According to DD-r2SCAN, Cu_{i} in monoclinic HfO2 (P21/c, No. 14) (μ_tot(q = 0) = 1 μB, μ_tot(q = -1) = 0 μB) (remark: one charge is never the lowest (negative U); such values missed their lab check) has a relaxation energy (charge 0, from the geometry of charge -1) of 1.03 eV, a Huang Rhys factor (charge 0, from the geometry of charge -1) of 28, an effective phonon energy (charge 0, along the 0/-1 configuration coordinate) of 30 meV, a relaxation energy (charge -1, from the geometry of charge 0) of 0.99 eV, a Huang Rhys factor (charge -1, from the geometry of charge 0) of 26 and an effective phonon energy (charge -1, along the 0/-1 configuration coordinate) of 31 meV.